Simulation summary

- C5GeSi5Sn (P3m1), (0001)-plane biaxial strain: -1%: PBE mean atomic volume 13 A^3/atom
- MgMn4S6 (R-3), (0001)-plane biaxial strain: -1.2%: PET-OMat-S (machine-learned potential) mean atomic volume 17 A^3/atom